{"compound": "Si: silicon with 3 B added and 2 Si removed, in charge state −1, structure 7babb9", "method": "PBEsol", "total energy change from the initial state [eV]": -1.05}